{"compound": "monoclinic HfO2", "system": "carbon–carbon complex (C_O–C_O), charge +1, spin 1/2, on the O site with 3 Hf at a mean 2.08 Å and the O site with 3 Hf at a mean 2.08 Å, about C1 symmetry, nucleus: O with 4 Hf at 2.15 to 2.26 Å, 2.98 Å from the atom with the most spin", "method": "HSE06", "¹⁷O A-tensor eigenvalue of smallest magnitude [MHz]": -1.99, "¹⁷O HFC principal value Aii (second largest in magnitude) [MHz]": -2.10, "¹⁷O HFC principal value Aii (greatest in magnitude) [MHz]": -10.8, "A_iso^core(¹⁷O) [MHz]": 2.18}
{"compound": "α-quartz O2Si", "space_group": "P3_221", "system": "silicon vacancy, charge -3, spin 1/2, about C1 symmetry, nucleus: O with 2 Si at 1.61 to 1.62 Å, part of the defect, 3.55 Å from the atom with the most spin", "method": "HSE06", "remark": "HSE06, which gave the structure, may spread the hole too far", "¹⁷O A-tensor eigenvalue of smallest magnitude [MHz]": -0.25, "¹⁷O HFC principal value Aii (second largest in magnitude) [MHz]": 0.26, "¹⁷O HFC principal value Aii (greatest in magnitude) [MHz]": 0.31, "A_iso^core(¹⁷O) [MHz]": -0.02}